DFT results

Formula	Space group	Method	Average volume per atom [Å³ per atom]
rhombohedral Na₅H₄F	R-3m	r²SCAN	13.4
Pb2MgS3	P-3m1	HSE06	23.5